In experiments on UN (Fm-3m), the ordered moment is 0.75 μB (NaCl type, for U, 0 K, neutron diffraction). At the optB86b-vdW level, rock-salt uranium nitride shows a spin contribution to the U magnetic moment of 1.05 μB.
When UAs2 (P4/nmm) is measured, the ordered moment is 1.6 μB (tetragonal, for U, neutron diffraction). At the r2SCAN level, UAs<sub>2</sub> (uranium diarsenide) [#129] shows a spin contribution to the U magnetic moment of 1.91 μB.